Calculated properties

* Zr5O2N5 [No. 12]: r²SCAN real part of the relative permittivity at 633 nm 5.8, imaginary part of the relative permittivity at 633 nm 3.4
* TlRe3S4Cl2 [No. 2]: r2SCAN+rVV10 effective mass of electrons 3.40 m_0